Crystal & Theory & Remark & log10(k$_{des}$/s⁻¹) at 200 °C & log10(k$_{des}$/s⁻¹) at 300 °C & log10(k$_{des}$/s⁻¹) at 400 °C \\
\hline
cyclo[CH$_{2}$CH$_{2}$CH$_{2}$CH$_{2}$CH$_{2}$] adsorbed on a Si/Ti-terminated C54-TiSi$_{2}$(131) slab (axes a < b < c) & detailed balance with unit sticking on rev-vdW-DF2 & this method missed its lab check on binding energies & 8.9 & 10.2 & 11.2 \\
Al(CH3)ClF adsorbed on Al/Ru-terminated RuAl(110) & detailed balance with unit sticking on r²SCAN+rVV10//rev-vdW-DF2 & the same calculation in rev-vdW-DF2 missed its lab check on binding energies; the slab's lower magnetic state isn't used & -5.3 & -1.3 & 1.4 \\
MoBr3 adsorbed on Si-terminated hexagonal MoSi2(10-11) & detailed balance with unit sticking on rev-vdW-DF2 & this method missed its lab check on binding energies; the surface itself rearranges; some starts fell apart, so it may be short-lived & -23.7 & -16.3 & -11.2 \\
CH2NH adsorbed on Al-terminated NiAl(100) & detailed balance with unit sticking on RPBE//rev-vdW-DF2 & the same calculation in rev-vdW-DF2 missed its lab check on binding energies & -4.3 & -0.4 & 2.2 \\